Computed values

compound; symmetry; functional; remark; result
CaFI/ZrSeS van der Waals heterostructure; -; r²SCAN+rVV10 with HSE06 band edges; this method failed a lab check: barrier for holes; VBM of ZrSeS relative to CaFI 0.764 eV
B2 TiRe(110)/tetragonal AgInSe2(110) stack; -; r²SCAN+rVV10; -; "shortest nearest-neighbor distance across the interface 2.46 Å; interface dipole potential step ΔV 0.324 eV"
R-3c PrAlO3(11-20) on I-42d CuGaS2(110); -; r²SCAN+rVV10 with HSE06 band edges; 4f levels left out; "VBM of PrAlO3 relative to CuGaS2 -2.78 eV; CBM of PrAlO3 relative to CuGaS2 0.476 eV"
double-layer RhNiTe4; -; r²SCAN+rVV10; this method failed a lab check: work of separation; separation energy per unit area 0.734 J/m2
VGe2 on Ge(110); -; r²SCAN with HSE06 band edges; -; "n-type SBH 0.680 eV; p-type SBH -0.0270 eV"
monoclinic HfTe3(10-1)/c-BN(110) stack; -; r²SCAN+rVV10; -; "shortest nearest-neighbor distance across the interface 3.05 Å; interface dipole potential step ΔV 0.0442 eV"
SrZrO3/LaInO3 grown on LaScO3(001); -; a dielectric-dependent hybrid + spin-orbit coupling; this method failed a lab check: barrier for electrons; CBM of LaInO3 relative to SrZrO3 -0.297 eV
hexagonal WSe2(0001)/fluorite-type HgF2(111) stack; -; r²SCAN+rVV10; -; "work of separation per unit area 0.440 J/m2; shortest nearest-neighbor distance across the interface 2.87 Å; interface dipole potential step ΔV -1.37 eV"
film of rhombohedral NaScO2(0001) on trigonal Si3N4(10-10); -; r²SCAN+rVV10 with HSE06 band edges; -; "VBM of NaScO2 relative to Si3N4 -0.729 eV; CBM of NaScO2 relative to Si3N4 -1.09 eV"
Ag(111)–Ga2O3(010) (β-gallia type) interface; -; r²SCAN+rVV10 with HSE06 band edges; -; n-type SBH 1.49 eV
film of tetragonal BiOI(001) on tetragonal PbClF(001); -; r²SCAN+rVV10 with HSE06 band edges; -; "VBM of BiOI relative to PbClF 0.955 eV; CBM of BiOI relative to PbClF -1.32 eV"
film of PbFCl-type CaHBr(001) on tetragonal SnO2(100); -; r²SCAN+rVV10 with HSE06 band edges; -; "VBM of CaHBr relative to SnO2 1.54 eV; CBM of CaHBr relative to SnO2 3.84 eV"
Al0.9375Ga0.0625As0.3125P0.25Sb0.4375/Ge grown on Cd0.625Mg0.375S(110); -; HSE06 + spin-orbit coupling; -; "VBM of Al0.9375Ga0.0625As0.3125P0.25Sb0.4375 relative to Ge -0.834 eV; calculated band gap Eg of Al0.9375Ga0.0625As0.3125P0.25Sb0.4375 1.40 eV; calculated band gap Eg of Ge 0.239 eV"
Cmcm SnSe(010) on C2/m Ga2O3(100); -; r²SCAN+rVV10 with HSE06 band edges; -; "VBM of SnSe relative to Ga2O3 3.09 eV; CBM of SnSe relative to Ga2O3 -0.590 eV"
orthorhombic TiSi(110) on a β-KBiS2(10-14) substrate; -; r²SCAN+rVV10 with HSE06 band edges; this method failed a lab check: a barrier's change between two metals on one substrate; "n-type SBH -0.128 eV; p-type SBH 1.82 eV"
ZrSi on Si(001), with segregated Te; -; r²SCAN; -; energy per unit interface area 1.54 J/m2
monolayer ZrS3 on NiSi2(111); -; r²SCAN+rVV10 with HSE06 band edges; this method failed a lab check: a barrier's change between two contacts, against spectra; "n-type SBH 0.117 eV; p-type SBH 1.91 eV"
F-43m CdS(110) on P4/nmm LaCuOSe(100), fit 2; -; r²SCAN+rVV10; -; "work of separation per unit area 0.634 J/m2; shortest nearest-neighbor distance across the interface 2.40 Å; interface dipole potential step ΔV 1.02 eV"
rhombohedral MgNi4Ga3; R-3m; r²SCAN; -; heat of formation -0.35 eV per atom
R-3m B6As(01-12) on C2/c BiVO4(11-1); -; r²SCAN+rVV10 with HSE06 band edges; -; "VBM of B6As relative to BiVO4 1.32 eV; CBM of B6As relative to BiVO4 1.58 eV"
Ruddlesden-Popper barium orthostannate; -; HSE; -; "calculated minimum direct energy gap 4.72 eV; calculated band-gap energy (incl. SOC) 4.37 eV"
film of cubic SrS(100) on cubic BaSnO3(110), fit 3; -; r²SCAN+rVV10 with HSE06 band edges; -; "VBM of SrS relative to BaSnO3 1.97 eV; CBM of SrS relative to BaSnO3 2.80 eV"
R-3m TlBiTe2(10-14) on Fd-3m Ge(100); -; r²SCAN+rVV10 with HSE06 band edges; -; "VBM of TlBiTe2 relative to Ge -0.222 eV; CBM of TlBiTe2 relative to Ge -0.697 eV"
P-3m1 Nd2O2S(0001) on Fd-3m Si(111), fit 4; -; r²SCAN+rVV10; -; shortest nearest-neighbor distance across the interface 1.73 Å
amorphous Sc0.5Sn0.5O1.07N0.46 on 4H-SiC; -; r²SCAN with hybrid band edges; "a learned potential made the glass; this method failed a lab check: barrier for electrons"; CBM of Sc0.5Sn0.5O1.07N0.46 relative to 4H-SiC -1.13 eV
film of tetragonal Ba4Sb2O(001) on cubic AlAs(110); -; r²SCAN+rVV10 with HSE06 band edges; -; "VBM of Ba4Sb2O relative to AlAs 1.23 eV; CBM of Ba4Sb2O relative to AlAs 0.203 eV"
cubic Ir(110)/tetragonal Sr2TiO4(001) stack, fit 2; -; r²SCAN+rVV10; -; "shortest nearest-neighbor distance across the interface 2.13 Å; interface dipole potential step ΔV 3.48 eV"
film of cubic PbSe(100) on tetragonal AgLaOS(001); -; r²SCAN+rVV10 with HSE06 band edges; -; "VBM of PbSe relative to AgLaOS 0.100 eV; CBM of PbSe relative to AgLaOS -1.98 eV"
tetragonal BaSrTi2O6(110) [perovskite (100)]/orthorhombic YCuS2(100) stack; -; r²SCAN+rVV10; -; "work of separation per unit area 1.07 J/m2; shortest nearest-neighbor distance across the interface 2.27 Å; interface dipole potential step ΔV -1.60 eV"
P63/mmc Ti3Al(0001) on P-3m1 BaMg2Sb2(0001); -; r²SCAN+rVV10; this method failed a lab check: work of separation; work of separation per unit area 1.74 J/m2
Fm-3m Pd(111) on I41/amd GdVO4(100); -; r²SCAN+rVV10 with HSE06 band edges; "this method failed a lab check: a barrier's change between two metals on one substrate; 4f levels left out"; "n-type SBH 0.839 eV; p-type SBH 3.62 eV"
tetragonal TiAl3(001)/tetragonal BaTiO3(110) stack; -; r²SCAN+rVV10; -; "shortest nearest-neighbor distance across the interface 1.83 Å; interface dipole potential step ΔV 0.604 eV"